Computed values

| Compound | Case | Functional | Remark | Reaction energy of ligand uptake [eV] |
|---|---|---|---|---|
| fluorinated α-Al2O3(0001), with 10.2 F per nm² | reaction Al* + F* + Sn(acac)2(g) → Al(acac)* + SnF(acac)(g) at a top Al atom (originally bonded to 3 F and 3 O), in a rebuilt form of the surface, 1.37 nm² cell | ωB97M-V//r2SCAN+rVV10 | not checked against measurements; the starting site has a lower form; the surface has many rebuilt forms, and lower ones may exist | -1.92 |
| (001) facet of SnF₄ | reaction Sn* + F* + HNMe2(g) → Sn(NMe2)* + HF(g) at a top Sn atom (originally bonded to 6 F), 1.65 nm² cell | HSE06-D3(BJ)//r2SCAN+rVV10 | not checked against measurements | -0.05 |
| β-ZrF₄(1̄11) surface | reaction ZrCl3* + F* + HCl(g) → ZrCl4* + HF(g) at a top Zr atom (originally bonded to 6 F), 1.80 nm² cell | rev-vdW-DF2//r2SCAN+rVV10 | not checked against measurements; a state may be metastable | 0.82 |
| β-ZrF₄(100) surface | reaction Zr(CH3)* + F* + CH4(g) → Zr(CH3)2* + HF(g) at a top Zr atom (originally bonded to 6 F), 1.54 nm² cell | ωB97M-V//r2SCAN+rVV10 | not checked against measurements | 2.53 |